Task: estimate the dielectric-dependent range-separated hybrid r²SCAN result for the cross-layer V_S–F_S complex in freestanding single-layer 2H-WS2 (remark: the same atoms are lower as another defect; such values missed their lab check).
Answer: charge-state transition level (+1/0) referenced to the VBM 1.23 eV, charge-state transition level (+1/0) under the CBM 1.70 eV, (+1/0) charge transition level relative to the vacuum level -5.20 eV, charge-state transition level (0/-1) referenced to the VBM 2.36 eV, charge-state transition level (0/-1) under the CBM 0.56 eV and (0/-1) charge transition level relative to the vacuum level -4.07 eV

Q: What does LAK on r²SCAN geometries give for an O atom (bonded to 2 Ga and 1 Zn at 1.81 to 1.97 Å) in amorphous Ga-Zn-O with Ga:Zn = 1:2 (sample 3, generated by quenching, no defect introduced) (remark: such values missed their lab check; a learned potential made the glass; the sign means little, as η is near 1)?
A: The NQCC C_Q for ¹⁷O is -4.84 MHz.

Q: What does DFT (r2SCAN) give for GaSb (F-43m) with C on 1.56% of the Sb sites (2.7×10²⁰ cm⁻³) (periodic array of neutral dopants, at the undoped r2SCAN+rVV10 lattice) (remark: not checked against measurements)?
A: The calculated band gap change due to dopant-induced lattice strain alone is 0.094 eV.

Task: estimate the r²SCAN on r²SCAN+rVV10 geometries result for a Cl atom (in C2H6ClSi; bonded to Si, and to Zr of the surface) of reacted SiMe2Cl2 (split into C2H6ClSi (on O and Zr) and Cl (on Zr)) on clean (-111) face of ZrO2 in the monoclinic phase (coverage = 0.75/nm2) (remark: other products may be lower).
Answer: Q_Bader of Cl (ground state) -0.76 e, Bader charge on Cl in the core-hole state, including the charge of the hole 0.00 e and core-hole-induced increase in the adsorbate's Bader electron count (overestimates CT) 0.16

Task: estimate the ωB97M-V/C-PCM//B3LYP-D4 result for Ti–N bond breaking by acid (H3O⁺) hydrolysis at an oxidized titanium nitride surface in water (cluster model: Ti(OH)3-NHTi(OH)3) (reactants plus 3 explicit H2O, etchant conc. 1 M, hydrolysis route) (remark: this method missed its lab check; rough, as its top isn't a saddle; the metal has fewer neighbors than in many solids, so may react far more easily than its film; the metal may hold too few waters; ωB97M-V's barriers on metals are below measured ones; forms with a further bridge, which can be much lower, were left out).
Answer: free energy of activation ΔG_act (25 °C, max. rise from reactants or any prior minimum) 31.5 kJ mol⁻¹ and log10 of the reaction rate per bond in 1/s from the Eyring equation at 25 °C with 1 M etchant 7.3

Task: estimate the DFT (r2SCAN) result for an O atom (bonded to 2 In and 2 Zn; 3.76 Å from the defect) at interstitial H (charge -1; as a hydroxyl; nearest metals Zn at 2.6 Å, Zn at 2.7 Å, Ga at 2.7 Å, In at 2.8 Å and Ga at 2.9 Å) in amorphous indium gallium zinc oxide with an atomic ratio of In:Ga:Zn = 1:3:2 (remark: not checked against measurements; a learned potential made the glass; metals trap two of the electrons, and in HSE06 such forms are almost never as stable as charge +1; without the cell's charged background, about 0.2 eV higher per unit of positive charge; with the core hole its sign may differ).
Answer: O 1s binding energy shift without final-state effects, relative to the O average in the defect-free film -0.13 eV and defect-induced initial-state shift in the O 1s binding energy of the same atom 0.06 eV

Q: What does LAK on r²SCAN geometries give for an O atom (bonded to 1 In and 2 Ga; 3.41 Å from the defect) at interstitial H (charge -1; as a hydroxyl; nearest metals Ga at 2.4 Å, In at 2.5 Å, Ga at 2.7 Å, Zn at 2.7 Å and In at 2.7 Å) in amorphous indium gallium zinc oxide with an atomic ratio of In:Ga:Zn = 2:1:1 (remark: such values missed their lab check; a learned potential made the glass; metals trap two of the electrons, and in HSE06 such forms are almost never as stable as charge +1; includes a lasting rearrangement of the glass)?
A: The NQCC C_Q for ¹⁷O is -3.82 MHz.

Q: What does DFT (r2SCAN) give for a Zn atom (bonded to 4 O; to 5 O without the defect; 3.50 Å from the defect) at an O vacancy with one H 2.8 Å away (charge -1; as H on metal; the missing O was bonded to 3 In; the metals nearest to the vacant site are In at 1.9 Å, In at 2.0 Å, In at 2.5 Å, In at 3.1 Å and In at 3.2 Å) in amorphous indium gallium zinc oxide with an atomic ratio of In:Ga:Zn = 4:2:3 (remark: such values missed their lab check; a learned potential made the glass; metals trap two of the electrons, and in HSE06 such forms are almost never as stable as charge +1; the sign means little, as η is near 1)?
A: The ⁶⁷Zn quadrupolar coupling constant C_Q is -13.6 MHz and the quadrupolar asymmetry parameter η_Q is 0.93.

Task: estimate the RPBE on r²SCAN+rVV10 geometries result for one rhenium atom on an unsupported 1T-phase TiS2 monolayer with one sulfur vacancy on the upper side (remark: not checked against measurements).
Answer: ΔE‡ for passage through the sheet from the most stable site 1.64 eV

Task: estimate the scalar-relativistic ωB97M-V result for an isolated pair of neutral Lu atoms (lowest electronic state found, spin-unrestricted) (remark: unlike r2SCAN's).
Answer: net number of unpaired electrons at 1.2 Å 4, net number of unpaired electrons at 1.8 Å 0.00, net number of unpaired electrons at 2 Å 2, net number of unpaired electrons at 2.2 Å 2 and net number of unpaired electrons at 2.4 Å 0.00

Q: What does ωB97X-D3(BJ) give for the reaction of Sb(N(CH3)2)3 with Al(CH3)3 in the gas phase to give Sb(N(CH3)2)2(CH3) and Al(N(CH3)2)(CH3)2?
A: The singlet TS entropy relative to isolated reactants (T = 298 K, p = 1 bar) is -214.6 J/(mol K) and the zero-point vibrational energy contribution to the enthalpy of activation from separated reactants along the singlet path is 9.2 kJ mol⁻¹.

Task: estimate the rev-vdW-DF2 result for decomposition of Al(CH3)F* to Al(CH3)* + F* on Al/Rh-terminated RhAl(110) preloaded with 6.9 Al(CH3)/nm² (lateral cell area: 1.01 nm²) (remark: this method missed its lab check on clean surfaces' barriers; the surface itself rearranges; the layer rearranges into a higher form than its reference, and a lower one may exist; the saddle has no imaginary mode on a rigid slab).
Answer: reverse activation energy relative to the separately adsorbed products 1.19 eV

Task: estimate the TASK result for a Si monovacancy near the interface between SiO2 and Si(111) (3.8 Å into Si from interface 2, 4-fold Si-coordinated site) (remark: one site in one model; a nearby site is lower; a lower state of another sort isn't counted; includes a wider rearrangement of the stack; the defect moves or rebonds away from this site; the same calculation in HSE06 missed its lab check).
Answer: Hubbard U of the defect level, U_eff, with q = 0 as the middle charge state 0.89 eV and Hubbard U of the defect level, U_eff, with q = -1 as the middle charge state 0.20 eV

Task: estimate the hybrid DFT (HSE06) result for N on O's site with added F near the interface of amorphous SiO2 on amorphous InGaZnO4 (3.0 Å into the amorphous InGaZnO4 from interface 1) (remark: one site in one model; its depth differs with its charge; not checked against measurements).
Answer: E_bind of F (isolated-atom reference, positive = stable against loss of the atom), same charge -1 with and without the atom 2.11 eV

Task: estimate the optB86b-vdW on r²SCAN geometries result for Mn migration by the vacancy mechanism in RhSi (Pnma) (on Rh's site, paired with a vacancy of Rh, axes b < a < c) (remark: not checked against measurements).
Answer: solute–vacancy binding energy (positive = attractive) 0.13 eV

Q: What does hybrid DFT (HSE06) give for an added B atom (bonded to 1 O at 1.36 Å and 2 Si at 2.08 Å; 0.9 Å into the Si from the interface) at a Si dangling bond (backed by two Si and one O) with B in place of the Si (charge 0; 0.9 Å into the Si from the interface) in a stack of HfO2 on Si(001) (remark: one small model of the interface)?
A: The ground-state IAO charge of B is 0.04 e.

Task: estimate the ωB97X-D3(BJ) result for the transition state for the insertion reaction RhH(CO)4 + SiCl2 → Rh(SiHCl2)(CO)4 in the gas phase (reaction path with spin multiplicity 1).
Answer: imaginary frequency ν‡ (absolute value) 341 cm⁻¹, C–Si distance for the extra bond between the two reactants 2.48 angstrom, order of the additional carbon-silicon bond between the two reacting species from Mayer analysis 0.39 and Hirshfeld fragment charge (first reactant) 0.22 e

Task: estimate the r²SCAN ΔSCF on r²SCAN+rVV10 geometries result for a Hf atom (in C8H26HfN4; bonded to 4 N, and to 2 O of the surface) of reacted Hf(NMe2)4 (turned into C8H26HfN4 (with H2 from the slab, on O)) on a-Ta2O5 with OH coverage of 4.7 nm⁻² (coverage = 0.79/nm2) (remark: its lab check passed, but had no case like this; one small patch, and a learned potential made the glass; the surface is metastable, as it has a lower form; its calibration, in a metal, may not carry over; other products may be lower; less sure for a transition metal in a compound).
Answer: Hf 4f7/2 binding energy (referenced to the vacuum level of the adsorbate-free surface, calibrated to one measured line) 21.00 eV

Task: estimate the r²SCAN+rVV10 result for the nitrogen interstitial (N_i) in 2H-molybdenum ditelluride (P63/mmc).
Answer: nearest-neighbor N-Mo distance (charge state -1) 2.03 angstrom

Task: estimate the DD-PBE0 on HSE06 geometries result for a tin-for-aluminum substitution (Sn_Al) in w-aluminum nitride (0 charge state, S = 1/2, symmetry close to Cs) (remark: this charge is never the stable one).
Answer: spin population summed over all Al atoms 0.14 electrons, spin population summed over all N atoms 0.60 electrons and spin population summed over all Sn atoms 0.26 electrons

Task: estimate the HSE06 on r²SCAN geometries result for an extra W atom in amorphous Ga2O3 (Fermi level at mid-gap) (remark: not checked against measurements; a learned potential made the glass; a higher charge may be more stable; charge or spin leaves the guest in some cells).
Answer: most stable charge state 5 e

Task: estimate the DFT (r2SCAN) result for vacancy-mediated germanium diffusion in hafnium monocarbide (HfC) (Fm-3m) (occupying the C lattice site, associated with a missing C atom).
Answer: q_Bader(Ge) at the transition state -0.81 e, transition-state germanium magnetic moment 0 μ_B, defect relaxation volume in the saddle-point configuration 21.1 Å3, closest Ge-C contact in the saddle-point configuration 1.94 angstrom and closest Ge-Hf contact in the saddle-point configuration 2.50 angstrom

Q: What does PBEsol on r²SCAN+rVV10 geometries give for a polar o-phase (Pca21) Hf0.5Zr0.5O2 (100) film with 6 layers of metal ions and vacuum on both sides (polar along c, Hf and Zr alternating plane by plane, 1×2 supercell, clean, 1 Be replacing Hf and 1 missing O per 51 Å² cell, dopants placed in the subsurface cation layer of the face that had the lower vacuum level prior to doping) (remark: the same calculation in r2SCAN+rVV10 missed its lab check; the doped film is only metastable; the doped film is only metastable with the dopants in the middle; includes a rearrangement of a face with the dopants in the middle)?
A: The Be segregation energy relative to the film center, negative when favorable is -1.744 eV per Be.

Q: What does rev-vdW-DF2//r²SCAN+rVV10 give for the reaction Zr(NMe2)3* + F* + Ga(NMe2)3(g) → Zr(NMe2)4* + GaF(NMe2)2(g) at a top Zr atom (originally bonded to 6 F; already out on the surface, 6.4 Å from its lattice site) on fluorinated (-111) facet of m-ZrO2 carrying 18.0 F per square nanometre (1.33 nm² cell of a rebuilt version of the surface) (remark: not checked against measurements; includes a rearrangement of the surface; the surface has many rebuilt forms, and lower ones may exist; the surface is metastable, as it has a lower form)?
A: The energy of reaction for ligand uptake is 0.26 eV.